Simulation summary

Calculations on Cu2Hg4Al2TeSe7 (Pm, No. 6) with r²SCAN-L (remark: doubtful: it includes the strain energy of another functional's geometry) yield an alloy formation enthalpy from the Pmn21 parent compounds CuHg2AlTe4 and CuHg2AlSe4 of 7.322 meV atom⁻¹.

Calculations on Cu2Hg4Al2Te3Se5 (Pm, No. 6) with B1WC (remark: doubtful: it includes the strain energy of another functional's geometry) yield an alloy formation enthalpy from the Pmn21 parent compounds CuHg2AlTe4 and CuHg2AlSe4 of 20.66 meV atom⁻¹.